Calculated properties

TiPt3Si6 [P3m1] was studied in MACE-MPA-0 (machine-learned potential), where its volume equals 16 Å³ per atom.

Sb$_{2}$ScBiSe$_{3}$Te$_{3}$ [Pm] was studied in HSE06+D3, where its calculated band gap equals 1.0 eV.

A Sn$_\text{Mg}$ center in MgTi$_{3}$C [Pm$\bar{3}$m] (1/8 substitution) was studied in r2SCAN+SOC, where its density of states within about 0.4 eV of the Fermi level equals 0.589 states/eV per atom.

A Bi$_\text{Te}$ center in VPt$_{2}$Se$_{4}$Te$_{2}$ [C2/m] (1/6 substitution) was studied in HSE06+D3(BJ) (remark: doubtful: it includes the strain energy of another functional's geometry), where its substitution energy equals 0.5 eV.